crystal & symmetry & theory & result \\
\hline
Ti$_2$V$_3$Ni & R$\bar{3}$m, no. 166 & r²SCAN & 3d orbital population per Ti atom (occupied states) 2.9; band center ε_3d − E$_F$ of occupied Ti states -1.35 eV; 3d orbital population per V atom (occupied states) 4.1; band center ε_3d − E$_F$ of occupied V states -1.54 eV; 3d orbital population per Ni atom (occupied states) 8.7; band center ε_3d − E$_F$ of occupied Ni states -2.73 eV \\
Zr$_5$TaRh$_6$ & C2/m, no. 12 & r²SCAN & bulk elastic modulus 182 GPa \\
TaRhPtCu & I$\bar{4}$m2, no. 119 & r²SCAN & computed energy gap 0.00 eV \\
Ba$_3$Rh$_4$Zn$_2$ & C2/m, no. 12 & r²SCAN & DOS at the Fermi level 0.34 per eV per atom \\